Simulation summary

1. Pmn21 WTe2(001) on Pnma Cr3C(001): r²SCAN+rVV10 ideal work of separation 1.74 J m-2, shortest interfacial contact distance 2.53 Å, contact potential 0.15 eV
2. GaN/amorphous Ti0.6Mg0.4O1.6 interface: r²SCAN with hybrid band edges (remark: a learned potential made the glass; this method failed a lab check: barrier for electrons) conduction band offset ΔE_c (positive if lower in GaN) 0.917 eV
3. InNbO4(010) with a ScSi(001) overlayer: r²SCAN+rVV10 shortest interfacial contact distance 1.78 Å, dipole-induced potential shift at the interface -0.20 eV
4. junction between LaLu0.5Al0.5O3 and KSb0.5Ta0.5O3 on a (001) GdScO3 substrate: a dielectric-dependent hybrid+SOC valence band offset ΔE_v (positive if lower in KSb0.5Ta0.5O3) 0.628 eV, calculated bandgap of LaLu0.5Al0.5O3 6.550 eV, calculated bandgap of KSb0.5Ta0.5O3 5.156 eV
5. Sb(0001)/TaSi2(0001): r²SCAN+rVV10 ideal work of separation 1.15 J m-2, angle of contact 0 degrees, interface spacing 2.41 Å
6. Cu(100) with an orthorhombic SrZrO3(010) overlayer: r²SCAN+rVV10 (remark: this method missed its lab check) bulk static dielectric constant of the film material along the film normal 36.0, bulk electronic dielectric constant of the film material normal to the interface 4.25
7. Sb segregated at the SiO2/Si(001) interface on the Si site, roughened interface model, 1.69×10¹⁴ per cm²: r2SCAN (remark: an idealized interface; this method failed its lab check) segregation energy relative to bulk silicon -0.08 eV
8. WSe2(0001) with a TaC(100) overlayer: r²SCAN+rVV10 (remark: this method failed a lab check: work of separation) ideal work of separation 0.61 J m-2
9. Ba2ZrS4(001) deposited on MgF2(110): r²SCAN+rVV10 with HSE06 band edges valence band offset ΔE_v (positive if lower in MgF2) 5.45 eV, conduction band offset ΔE_c (positive if lower in MgF2) -2.82 eV
10. rhombohedral MoS2(0001) deposited on ZnTe(111)B: r²SCAN+rVV10 with HSE06 band edges valence band offset ΔE_v (positive if lower in ZnTe) -0.93 eV, conduction band offset ΔE_c (positive if lower in ZnTe) -1.55 eV
11. Cu(100) with a Hf3Ge2(100) overlayer: r²SCAN+rVV10 ideal work of separation 3.24 J m-2, shortest interfacial contact distance 2.42 Å, contact potential -1.19 eV
12. junction between Ge and Ge0.8125Si0.1875 on a (001) Si substrate: HSE06+SOC conduction band offset ΔE_c (positive if lower in Ge) -0.094 eV, valence band offset ΔE_v (positive if lower in Ge0.8125Si0.1875) 0.209 eV, calculated bandgap of Ge 0.455 eV, calculated bandgap of Ge0.8125Si0.1875 0.571 eV
13. Mn2Au(110) with a Ti2O(10-10) overlayer: r²SCAN+rVV10 ideal work of separation 3.67 J m-2, shortest interfacial contact distance 2.60 Å, contact potential -1.04 eV
14. crystalline Zr3HfC4 on amorphous HfO2 with 4.5 O/nm² between them: r2SCAN (remark: a learned potential made the glass; this method failed its lab check) effective metal work function 3.450 eV
15. film of TaIr on AlGaN2(000-1): r2SCAN specific interface energy γ_i 1.51 J m-2
16. P replacing N at the interface between AlN and the GaN(0001) substrate, 2.85×10¹⁴ per cm²: HSE06 ΔE_seg (GaN bulk → interface) 0.00 eV, ΔE_seg (AlN bulk → interface) -1.36 eV, partition energy E_part (in AlN − in GaN) 1.36 eV